First-principles data

Within PBE0-D3(BJ)//ωB97X-D3(BJ), the gas-phase dissociative electron attachment e⁻ + Si(OMe)4 → Si(OMe)3⁻ + OCH3 (remark: not checked against measurements) is found to have a thermochemical threshold Eth(0 K) of 3.71 eV. the gas-phase dissociative ionization e⁻ + PtBr(CO)2 → PtBr(CO) + CO⁺ + 2 e⁻ was studied in CCSD(T)//ωB97X-D3(BJ) (remark: not checked against measurements), where its thermochemical threshold Eth(0 K) equals 15.01 eV. the gas-phase dissociative electron attachment e⁻ + Si(GeH3)Cl3 → SiCl3⁻ + GeH3 was studied in PBE0-D3(BJ)//ωB97X-D3(BJ) (remark: not checked against measurements), where its thermochemical threshold Eth(0 K) equals 0.29 eV. Within ωB97M-V//ωB97X-D3(BJ), the gas-phase dissociative ionization e⁻ + Ta(NMe2) → Ta + NMe2⁺ + 2 e⁻ (remark: not checked against measurements; an atom's spin-orbit lowering may be too small; a ground state's spin is unsure; the ion is taken intact, though it has a lower isomer) is found to have a thermochemical threshold Eth(0 K) of 12.23 eV. the process HfCl3Br(g) + e⁻ → HfCl2Br(g) + Cl⁺(g) + 2e⁻ was studied in CCSD(T)//ωB97X-D3(BJ) (remark: not checked against measurements), where its thermochemical threshold Eth(0 K) equals 18.09 eV. the gas-phase dissociative electron attachment e⁻ + NbFCl2 → NbFCl⁻ + Cl was studied in CCSD(T)//ωB97X-D3(BJ) (remark: not checked against measurements; a ground state's spin is unsure), where its thermochemical threshold Eth(0 K) equals 3.13 eV. Within B2GP-PLYP-D3(BJ)//ωB97X-D3(BJ), the gas-phase dissociative electron attachment e⁻ + ReO3Br → ReO2Br + O⁻ (remark: not checked against measurements) is found to have a thermochemical threshold Eth(0 K) of 4.81 eV. Within B2GP-PLYP-D3(BJ)//ωB97X-D3(BJ), the gas-phase dissociative ionization e⁻ + SiEt → Si + C2H5⁺ + 2 e⁻ (remark: not checked against measurements) is found to have a thermochemical threshold Eth(0 K) of 10.82 eV.